Calculated properties

With PBEsol, we obtain for Ba3SrAu2O in C2/m, #12 (ε_[010] = -1%, uniaxial) (remark: doubtful: it relaxed to a cell whose proportions differ from the given one's by over 8%) a DOS near EF (about ±0.2 eV) of 0.746 states/eV per atom, an E_strain of 0.501 meV atom⁻¹ and a uniaxial stress (tension positive) of -0.394 GPa.
With rVV10, we obtain for TaTi2S2Se4 in Cm, #8 (-0.5% (001) biaxial strain) a DOS near EF (about ±0.2 eV) of 0.470 states/eV per atom, an E_strain of 0.446 meV atom⁻¹ and an average of the two in-plane principal stresses (tension taken as positive) of -0.679 GPa.